Simulation summary

Compound	Space group	Case	Functional	Remark	Result
Nb2Ti3Mo4	P-3m1	-	r2SCAN	-	cell volume per atom 16.3 A^3/atom
InSnSbTe4	-	2D sheet	revTPSS	-	calculated lowest direct bandgap 0.761 eV
triclinic SnAl2ZnN4	P1	-	PBEsol	-	ω_max(Γ) of the simulation cell 739.4 cm-1; configurational energy relative to the ordered Pm structure containing 46% unlike pairs -3.946 meV per atom
FePdNi	Amm2	-	PBEsol	-	near-Fermi-level density of states (DOS, window half-width ≈ 0.2 eV) 0.813 states/eV per atom; spin polarization P close to the Fermi level -68.66 %; largest single-site spin moment (m_max) 2.897 μB
tetragonal LiAu8	I4/mmm	-	LDA	without LO-TO splitting	maximum zone-center phonon frequency (no LO-TO splitting) 347 cm-1
cubic GaNiW6	Pm-3	-	PBEsol	doubtful: two programs disagree under PBEsol	extinction coefficient k at 589 nm 3.813; extinction coefficient k at 193 nm 2.734
trigonal Sn2Ni2LaMg	P-3m1	-	HSE06	-	near-Fermi-level density of states (DOS, window half-width ≈ 0.2 eV) 0.444 states/eV per atom
triclinic ordered Hf2Ta0.5Nb0.5Se3Te3	P1	-	r2SCAN+rVV10	-	cell volume per atom 27.1 A^3/atom